With HISS, we obtain for PbMnBr4 (P2/m) a maximum local spin moment of 4.717 Bohr magnetons.